| crystal | symmetry | theory | elastic shear modulus [GPa] | Young's modulus [GPa] |
|---|---|---|---|---|
| Ba-Pt compound BaPt5 | P6/mmm | r²SCAN+rVV10 | 73 | 191 |
| L12 TiIr3 | Pm-3m | DFT (r2SCAN) | 184 | 463 |